Computed values

Within v2-sregTM, a neutral B interstitial in Ta2CN (P-6m2) (32-atom cell) is found to have a density of states within about 0.4 eV of the Fermi level of 0.390 states/eV per atom.
Ir on the Pt site in platinum silicide PtSi2 (Pnnm, No. 58) (1-in-8 replacement) was studied in PBEsol, where its density of states within about 0.4 eV of the Fermi level equals 0.331 states/eV per atom.
Within MGGAC, a neutral Hf-on-Zr antisite in HfZrAsP (P-6m2) (32-atom cell) is found to have a density of states within about 0.4 eV of the Fermi level of 0.278 states/eV per atom.
Sc3AsS2 (C2/m) was studied in r²SCAN, where its density of states within about 0.4 eV of the Fermi level equals 0.442 states/eV per atom, its shear modulus (Hill average) equals 62.27 GPa, its Young's modulus (Hill average) equals 154.5 GPa, its Poisson's ratio (Hill average) equals 0.240, its longitudinal speed of sound in a polycrystal equals 6.695 km/s and its transverse speed of sound in a polycrystal equals 3.914 km/s.
Within rev-vdW-DF2, Mo on the Ir site in L12 NbIr3 (1-in-24 replacement) is found to have a density of states within about 0.4 eV of the Fermi level of 0.492 states/eV per atom.
Ge substituting for In in Ti3In (Pm-3m) (1 in 8) was studied in r²SCAN, where its density of states within about 0.4 eV of the Fermi level equals 1.229 states/eV per atom.
The neutral H interstitial in Mg8LaZn4 intermetallic (I4/mmm, No. 139) (52-atom host supercell) was studied in HSE06 (remark: doubtful), where its density of states within about 0.4 eV of the Fermi level equals 0.250 states/eV per atom.
A neutral vacancy on the Si sublattice (site 2 of 2) in zirconium nickel silicide Zr2NiSi3 (Fmmm, No. 69) (24-atom host supercell) was studied in r²SCAN, where its density of states within about 0.4 eV of the Fermi level equals 0.423 states/eV per atom.
A neutral vacancy on the Sb sublattice in hafnium zirconium cobalt antimonide Hf3Zr3CoSb2 (P-62m, No. 189) (27-atom host supercell) was studied in LDA, where its density of states within about 0.4 eV of the Fermi level equals 1.001 states/eV per atom.
Within HSE06, the titanium boride Ti3B2 (P4/mbm, No. 127) is found to have a density of states within about 0.4 eV of the Fermi level of 0.741 states/eV per atom.
Zr2CrTiMn2 intermetallic (Cmcm, No. 63) was studied in r²SCAN, where its density of states within about 0.4 eV of the Fermi level equals 0.904 states/eV per atom.
Within PBEsol, a neutral Si vacancy (site 1 of 3) in Ge3Si3C2 (Pmm2) (32-atom cell) is found to have a density of states within about 0.4 eV of the Fermi level of 0.124 states/eV per atom.